DFT results

## In(OH)$_{2}$(H$_{2}$O)-PH$_{2}$ cluster model of InP at the second transition state of indium–phosphorus bond scission by HF$_{2}$⁻ in aqueous medium, 3 further explicit waters, etchant at 1 mol/L, a path on which the metal first binds the new group; at this point: H transfer
B3LYP-D4/C-PCM results
In(central)–P(leaving) bond length: 2.549 Å
imag. freq. (abs. value): 812 1/cm

## first intermediate in the aqueous oxidation of the In-P bond of In(OH)2(H2O)-PH2 (a cluster model of InP) by HO2⁻, 3 further explicit waters, etchant at 1 mol/L, multistep oxidation; at this point: with the bond whole and no new group other than water on the metal after the oxidant has split
B3LYP-D4/C-PCM results
In(central)–P(leaving) bond length: 2.560 Å

## first saddle point on the reaction path for In–P bond rupture by H$_{2}$SO$_{4}$ in water-solvated In(OH)$_{2}$(H$_{2}$O)-PH$_{2}$ (cluster model for InP), 3 further explicit waters, etchant at 1 mol/L, its parts already together, a path on which the metal first binds the new group; at this point: In-O forms
B3LYP-D4/C-PCM results
In(central)–P(leaving) bond length: 2.504 Å
imag. freq. (abs. value): 68 1/cm
d(In–O) of the forming bond: 3.105 Å
angle between the forming bond and the leaving-group bond: 177 °

## third transition state in the aqueous cleavage of the In-P bond of In(OH)2(H2O)-PH2 (a cluster model of InP) by acetic acid, 3 further explicit waters, etchant at 1 mol/L, a path on which the metal first binds the new group; at this point: In-O breaks
B3LYP-D4/C-PCM results
In(central)–P(leaving) bond length: 2.696 Å
imag. freq. (abs. value): 30 1/cm

## second transition state in the aqueous oxidation of the In-P bond of InCl2(H2O)-PH2 (a cluster model of InP) by H2O2, 3 further explicit waters, etchant at 1 mol/L, multistep oxidation; at this point: In-O forms and H transfer
B3LYP-D4/C-PCM results
In(central)–P(leaving) bond length: 2.630 Å
imag. freq. (abs. value): 277 1/cm
d(In–O) of the forming bond: 2.926 Å
angle between the forming bond and the leaving-group bond: 86 °

## fourth transition state in the aqueous oxidation of the In-P bond of In(OH)2(H2O)-PH2 (a cluster model of InP) by H2O2, 3 further explicit waters, etchant at 1 mol/L, multistep oxidation; at this point: In-O forms
B3LYP-D4/C-PCM results
In(central)–P(leaving) bond length: 2.537 Å
imag. freq. (abs. value): 57 1/cm
d(In–O) of the forming bond: 3.024 Å
angle between the forming bond and the leaving-group bond: 73 °

## intermediate state in In-P bond cleavage by OH⁻(aq) in InP represented by the cluster InCl$_{2}$(H$_{2}$O)-PH$_{2}$, 3 further explicit waters, etchant at 1 mol/L, hydrolysis; at this point: with the bond whole and no new group other than water on the metal
B3LYP-D4/C-PCM results
In(central)–P(leaving) bond length: 2.815 Å

## intermediate in the aqueous cleavage of the In-P bond of In(OH)2(H2O)-PH2 (a cluster model of InP) by water, 3 further explicit waters, in pure water, hydrolysis; at this point: with the bond whole and no new group other than water on the metal
B3LYP-D4/C-PCM results
In(central)–P(leaving) bond length: 2.767 Å

## first transition state (TS1) for HF$_{2}$⁻ attack on In(OH)$_{2}$(H$_{2}$O)-PH$_{2}$ (a cluster representing InP) leading to In–P bond rupture in water, 3 further explicit waters, etchant at 1 mol/L, a path on which the metal first binds the new group; at this point: In-F forms
B3LYP-D4/C-PCM results
In(central)–P(leaving) bond length: 2.496 Å
imag. freq. (abs. value): 89 1/cm
d(In–F) of the forming bond: 2.663 Å
angle between the forming bond and the leaving-group bond: 83 °

## gaseous In(PH3)⁺, singlet, cation of: (phosphine)indium
ωB97X-D3(BJ) results
r(In-P): 2.959 Å

## second intermediate in In–P bond cleavage of InCl$_{2}$(H$_{2}$O)-PH$_{2}$ (InP cluster model) by HBr in water, 3 further explicit waters, etchant at 1 mol/L, its parts already together, a path on which the metal first binds the new group; at this point: with the bond whole and a new group other than water on the metal
B3LYP-D4/C-PCM results
In(central)–P(leaving) bond length: 2.708 Å
interatomic distance between In and Br in the new bond: 2.642 Å
new bond–leaving group bond angle: 89 °